Calculated properties

crystal  symmetry  theory  bulk modulus [GPa]
Pt₅Eu  P6/mmm  PET-OMat-S (machine-learned potential)  163